Within GW (G₀W₀@PBEsol), Sr4MgZnSb4 (Cm) (+1.5% biaxial strain in the (001) plane) is found to have a computed direct band gap of 1.167 eV. layered hexagonal MoMgN₂ was studied in DD-RSH-CAM, where its computed direct band gap equals 2.499 eV and its 50th-percentile optical transition energy equals 6.003 eV. Within GGA-PBEsol, BiY₂SbO₆ (R3) is found to have a computed direct band gap of 3.146 eV. Within rMGGAC, PbB₂ZrO₆ (R3̄) is found to have a computed direct band gap of 4.685 eV.